Simulation summary

Formula	Space group	Method	Remark	Result
Cs2Sb4O11	C2/m	DFT-r2SCAN	-	computed least direct gap 2.76 eV; computed band gap with spin-orbit coupling 2.74 eV
monoclinic PuCuLiS$_{3}$	P2$_{1}$/m	DFT-HSE06	-	computed least direct gap 0.35 eV
monoclinic ThCeCa$_{2}$As$_{4}$	P2/m	DFT-HSE06	-	computed least direct gap 0.86 eV; computed band gap with spin-orbit coupling 0.77 eV; computed least direct gap with spin-orbit coupling 0.78 eV
Mg2Mo3O8	P63mc	DFT-HSE06	-	computed least direct gap 2.98 eV; computed band gap with spin-orbit coupling 2.97 eV
tetragonal Fe(BC$_{4}$N$_{4}$)$_{2}$·2H$_{2}$O	I-42d	DFT-HSE06	-	computed least direct gap 3.58 eV
CsLaFeZr6Cl18	No. 163	DFT-HSE06	-	computed least direct gap 2.49 eV; computed band gap with spin-orbit coupling 2.46 eV
monoclinic DyLi$_{2}$SbS$_{4}$	P2/m	DFT-HSE06	4f levels left out	computed least direct gap 2.43 eV; computed band gap with spin-orbit coupling 1.95 eV; computed least direct gap with spin-orbit coupling 2.38 eV
triclinic MoCsH$_{2}$Cl$_{8}$	P-1	DFT-HSE06	-	computed least direct gap 1.53 eV
LaMg3As3	R-3	DFT-HSE06	-	computed least direct gap 2.13 eV; computed band gap with spin-orbit coupling 1.57 eV
trigonal NpGaPbCl$_{6}$	P-31c	r²SCAN+U	-	computed least direct gap 2.68 eV; computed band gap with spin-orbit coupling 2.09 eV
PdF2	Pbca	DFT-HSE06	-	computed least direct gap 2.74 eV; computed band gap with spin-orbit coupling 2.65 eV
hexagonal TaRb$_{3}$F$_{8}$	P6$_{3}$mc	DFT-r2SCAN	-	computed least direct gap 4.51 eV; computed band gap with spin-orbit coupling 4.43 eV
ReAlSi	P4/nmm	DFT-HSE06	-	computed least direct gap 1.64 eV; computed band gap with spin-orbit coupling 0.94 eV; computed least direct gap with spin-orbit coupling 1.28 eV
triclinic C$_{6}$H$_{20}$CuNiO$_{16}$	P-1	DFT-HSE06	-	computed least direct gap 4.74 eV
tetragonal WCr$_{4}$F$_{12}$	I4/mmm	DFT-HSE06	-	computed least direct gap 2.78 eV
CrSbO5	C2/c	DFT-HSE06	-	computed least direct gap 2.55 eV; computed band gap with spin-orbit coupling 2.38 eV
cubic lithium chromium oxide	Fd-3m	DFT-HSE06	-	computed least direct gap 4.96 eV
rhombohedral SnNpCl$_{6}$	R-3	r²SCAN+rVV10	-	computed least direct gap 1.45 eV; computed band gap with spin-orbit coupling 1.19 eV
Ag2CdI4	I-42m	DFT-HSE06	-	computed least direct gap 2.82 eV; computed band gap with spin-orbit coupling 2.52 eV; computed least direct gap with spin-orbit coupling 2.52 eV
Hg3MnS2F6	P-3m1	DFT-HSE06	-	computed least direct gap 4.58 eV; computed band gap with spin-orbit coupling 4.22 eV
orthorhombic iridium tetrafluoride	Cmce	DFT-HSE06	-	computed least direct gap 1.82 eV
orthorhombic Co$_{7}$O$_{12}$As$_{2}$	Imma	DFT-HSE06	-	computed least direct gap 2.94 eV
ordered Rb1.5Li0.5NpSe3	No. 12	r²SCAN+rVV10	-	computed least direct gap 1.19 eV; computed band gap with spin-orbit coupling 1.03 eV
CrCl3·6H2O	C2/c	DFT-HSE06	-	computed least direct gap 4.57 eV